Calculated properties

We ran r²SCAN+rVV10 on the hafnium vanadium telluride HfVTe4 (P2/m) and found that its mean atomic volume is 28 Å^3/atom.
We ran HSE06 hybrid DFT on Sn on Ge's site next to interstitial F in diamond-cubic Ge (Fd-3m) and found that its complex binding energy ((Sn_Ge-F_i) (q = +1) from Sn_Ge (q = 0) + F_i (q = +1), energy released on pairing) is -0.02 eV and its complex binding energy ((Sn_Ge-F_i) (q = -1) from Sn_Ge (q = 0) + F_i (q = -1), energy released on pairing) is 0.09 eV.
When the (001) surface of GdCuAs2 (P4/nmm) (ending in half a plane of As over Gd) is calculated with r2SCAN meta-GGA, the specific surface energy is 1.1 J/m².
When K on the Ba site in barium lanthanum tantalum oxide Ba2LaTaO6 (C2/m) is calculated with r²SCAN with HSE06 band edges, the PL FWHM (300 K, electron capture, initial charge 0) is 0.73 eV.
When La on Zr's site next to Ta on Hf's site in HfZrO4 (Pc) (an ordered alloy) is calculated with HSE06 hybrid DFT, the complex binding energy (EF at midgap, energy released on pairing) is 0.32 eV and the complex binding energy (neutral defects, energy released on pairing) is 4.23 eV.
When an O self-interstitial in brownmillerite Sr2In2O5 (Ima2) is calculated with r²SCAN with HSE06 band edges (remark: further charges may be stable), the E_ZPL (electron capture, initial charge -1) is 1.30 eV, the relaxation energy for electron capture in charge state -1 is 1.15 eV, the mean phonon energy of the q → q − 1 electron-capture transition with q = -1 is 44 meV, the S (Huang–Rhys, lower bound) for e⁻ capture at q = -1 is 26.3 and the classical electron capture barrier for charge state -1 is 0.00 eV.
We ran r2SCAN meta-GGA on the (100) surface of Ir2MnGa (Fm-3m) (ending in half a plane of MnGa over 2 Ir) and found that its azimuthally averaged tensile surface stress is 3.7 N/m.
When a neutral Zn vacancy in wurtzite ZnSe (P63mc) (Zn-rich) is calculated with r2SCAN meta-GGA, the energy of formation with atoms fixed at their unrelaxed positions is 3.83 eV and the variation of the total magnetic moment is 0.0 Bohr magnetons.
We ran r²SCAN+rVV10 with HSE06 band edges on As on the Si site in SiSe2 (I-42d) (remark: further charges may be stable) and found that its PL FWHM (300 K, electron capture, initial charge 0) is 0.40 eV.
When the (100) surface of fluorite-type PtAl2 (Fm-3m) (ending in Pt over 2 Al) is calculated with r2SCAN meta-GGA, the E_vac − EF is 4.4 eV.
When a random solid solution of HgxMg1−xS (x = 0.745) (F-43m) is calculated with r²SCAN+rVV10, the average nearest-neighbor distance d(Hg–S) is 2.55 angstrom and the average nearest-neighbor distance d(Mg–S) is 2.45 angstrom.
When the (10-10) surface of 4H-AlN (P63mc) (ending in AlN over Al2N2) is calculated with r2SCAN meta-GGA, the out-of-plane displacement of outer aluminum atoms (positive away from the slab centre) is -0.23 angstrom and the out-of-plane displacement of outer nitrogen atoms (positive away from the slab centre) is -0.04 angstrom.
When Cu on Pt's site in BiCuPtS3 (P212121) is calculated with HSE06 hybrid DFT, the (+1/0) level relative to the valence band maximum is 0.11 eV, the (+1/0) level's depth below the conduction band minimum is 1.17 eV, the (0/-1) level relative to the valence band maximum is 0.88 eV and the (0/-1) level's depth below the conduction band minimum is 0.40 eV.
When a (010)-oriented surface of Pt-Al compound Pt5Al3 (Pbam) (Pt termination above Al) is calculated with r2SCAN meta-GGA, the azimuthally averaged tensile surface stress is 1.9 N/m.
We ran HSE06 hybrid DFT on a H–C defect pair (H_i–C_Al) in sapphire (Al2O3) (remark: C_Al–H_i(-4) can rearrange into a lower defect; some electrons of C_Al–H_i(-4) may be the host's own; C_Al–H_i(-4) may not be converged; the host may rearrange around C_Al(-3)) and found that its complex binding energy (EF at the CBM, energy released on pairing) is 2.04 eV.
When a (101)-oriented surface of lanthanum iridium oxide La3IrO7 (Cmcm) (a half layer of O termination above O and O) is calculated with r2SCAN meta-GGA, the μ_loc (topmost Ir atoms) is 1.07 Bohr magnetons.